Calculated properties

compound & symmetry & system & functional & calculated energy gap [eV] & measured \\
\hline
BiAgO2 & C2/c & - & DFT-HSE06 & 2.01 & - \\
AcNaF4 & P3 & - & r²SCAN0 & 10.22 & - \\
CdK4As2 & R-3m & - & DFT-HSE06 & 1.28 & - \\
CsCaYF6 & F-43m & - & DFT-HSE06 & 9.26 & - \\
Pb2K2TeSe2 & C2/c & - & DFT-HSE06 & 1.57 & - \\
KNaCu2O4 & Cmcm & - & DFT-HSE06 & 2.48 & - \\
ZrSiSe & P4/nmm & - & DFT-r2SCAN & 0.00 & - \\
Ir5RuU2 & P4/mmm & - & DFT-r2SCAN & 0.00 & - \\
KNb3O8 & Pm-3m & - & DFT-r2SCAN & 0.93 & KNb3O8 (Cmcm): optical gap 3.06 eV (solid-state synthesis, photocatalyst powder) \\
Cr2MnO8 & Pnnm & - & r²SCAN+U & 1.93 & - \\
CsK2Bi & Fm-3m & start: HSE06 & GW (G₀W₀@HSE06) & 1.57 & - \\
ThCs2I3Cl3 & P1 & - & DFT-HSE06 & 4.42 & - \\